Calculated properties

PBEsol run on BaPd2Al3 (P6/mmm) finished: E_form = -0.61 eV per atom
HSE06 run on In3Al3PAs5 (P3m1) (remark: doubtful: it includes the strain energy of another functional's geometry) finished: E_form = -0.47 eV per atom
r²SCAN+SOC run on Al (Cmcm) finished: electronic DOS in a window of about ±0.2 eV centered on the Fermi energy = 0.378 states/eV per atom, mean Fermi velocity ⟨vF⟩ = 13.23 10⁵ m/s
HSE06 run on Cs3RbAs4H4 (P1), at a pressure of 2 GPa finished: lowest zone-center optical phonon frequency (negative if imaginary) = 41.93 cm-1
LDA run on Sr5CaSn2O2 (I4/mmm) finished: E_form = -1.74 eV per atom
PBEsol run on NaLuBi2O6 (R3) (remark: doubtful) finished: mean high-frequency relative permittivity = 7.122, orientationally averaged refractive index in the long-wavelength limit = 2.669
rVV10 run on K3Ga3S3Te2Se (P31m) finished: E_form = -0.24 eV per atom
r²SCAN+rVV10 run on MgPb2SnTe2S2 (P2/m) (remark: doubtful: the cell and its end members may not have kept one structure) finished: enthalpy of mixing ΔH_mix from the P2/m end members MgPb2SnTe4 and MgPb2SnS4 = 90.83 meV/atom
HSE06 run on Hg2SnSiSb4 (I-4) finished: calculated band-gap energy = 0.00 eV
MACE-MPA-0 (machine-learned potential) run on KCuS (P6_3/mmc) finished: G_Hill = 22.37 GPa, aggregate Young's modulus Y (VRH) = 55.69 GPa, c11 = 93.48 GPa, c12 = 33.67 GPa, c13 = 12.59 GPa, c33 = 48.09 GPa
HSE06 run on Y2ZrScP2 (Immm), (001)-plane biaxial strain: +1.6% finished: volume per atom = 21.2 Å3/atom
PET-OMat-S (machine-learned potential) run on ScTiCu4Al2 (P4/mmm) finished: bulk elastic modulus = 119 GPa
PBEsol run on γ-CsPbI3 (Pnma), -2.4% uniaxial strain along [100], other dimensions held (remark: without LO-TO splitting) finished: highest-frequency Γ mode without LO–TO splitting = 118 cm-1
MACE-MPA-0 (machine-learned potential) run on BaTa2O6 (P4/mmm) finished: lowest zone-center optical phonon frequency (negative if imaginary) = 51.04 cm-1
PBEsol run on Y6Zn3AlGa2 (Immm), +1.2% axial strain in the [001] direction finished: calculated band-gap energy = 0.00 eV
PBEsol run on Ag3Pt5 (Amm2) (remark: without LO-TO splitting) finished: highest-frequency Γ mode without LO–TO splitting = 206 cm-1